Calculated properties

r²SCAN on HSE06 geometries predicts that the Co_Sn defect in tetragonal rutile O2Sn (charge 0, spin 1/2, about D2h symmetry, nucleus: Sn with 6 O at 2.04 to 2.11 Å, 3.66 Å from the atom with the most spin, mean of 4 alike) (remark: the isotropic part lacks core polarization) has a ¹¹⁹Sn isotropic hyperfine parameter of 15.5 MHz and an axial component b of the tin-119 hyperfine tensor (A∥ = A_iso + 2b) of 0.91 MHz.